DFT results

Crystal & Space group & Method & Compression modulus [GPa] \\
\hline
BaCaZnP$_2$ & Cmc2$_1$ & PET-OMat-S (machine-learned potential) & 48 \\
Pt3Te2 & R32 & PBEsol & 123 \\
ordered Mg$_{0.375}$Cd$_{0.5}$Zn$_{0.125}$O & Pmm2 & PBEsol & 151 \\
Zr3Fe2Au & P4/mmm & MACE-MPA-0 (machine-learned potential) & 134 \\